Simulation summary

crystal  space group  case  method  remark  result
LiMnF4  P2_1/c, monoclinic  (010) facet, 4.6-Å-thick slab  LDA+U  -  largest local magnetic moment (spin contribution) 3.745 μB
Cs2CaZn2S4  C2/m, monoclinic  -  HSE  -  V/N 27.0 Å³ per atom
TlNiO3  Pnma  (001) surface, 10.4 Å film  GGA-PBEsol  -  net magnetic moment μ 0.06 Bohr magnetons per atom
Ni2AlO4  I4_1/amd, tetragonal  Co_Al, site fraction 1/4  HSE  doubtful: the cell isn't fully relaxed  density of states N(E) averaged over approximately EF ± 0.4 eV 0.075 states/eV per atom; spin polarisation in the vicinity of the Fermi level 99.58 %; M_tot per cell 14 μB; largest local magnetic moment (spin contribution) 2.555 μB
Ru4Co7Ni  P3m1  -  MACE-MPA-0 (machine-learned potential)  -  elastic stiffness constant C44 91.61 GPa; ν (Hill average) 0.279
SiGe  Imm2, orthorhombic  neutral v_Si (site 5 of 5), Ge-rich environment, 32 atoms per supercell  DFT-LDA  -  E_form 2.92 eV
Ti2TaMoAl8  Pm, monoclinic  -  r²SCAN  -  V/N 15.6 Å³ per atom
YGeS  P4/nmm, tetragonal  (100) facet, 11.2-Å-thick slab  HSE  -  computed energy band gap 0.00 eV